Simulation summary

Task: estimate the LDA result for the point defect Si_{As} in paradamite (HZn2AsO5) (1 of 4 replaced) (remark: doubtful: it includes the strain energy of another functional's geometry).
Answer: substitution energy -2.68 eV

Q: What does PBE+D4 give for the point defect N_{O} in TlRbO in P4/nmm, tetragonal (1 of 8 replaced) (remark: doubtful: it includes the strain energy of another functional's geometry)?
A: The substitution energy is 4.60 eV.

Task: estimate the PET-OMAD-S (machine-learned potential) result for the point defect Ca_{Sc} in AlSc2N3 in Immm, orthorhombic (1 of 10 replaced).
Answer: substitution energy 3.25 eV

Q: What does PET-OMat-S+D3(BJ) (machine-learned potential) give for the point defect Bi_{Te} (next to 1 Cd and 3 Hg) in Cd2HgSTe2 in P3m1, trigonal (1 of 8 replaced)?
A: The substitution energy is 1.21 eV.